Calculated properties

r2SCAN+rVV10 run on Cmcm NiB(010) on Pm-3m Ca3SnO(110) finished: shortest interatomic distance across the interface = 2.69 Å, interfacial dipole = 2.88 eV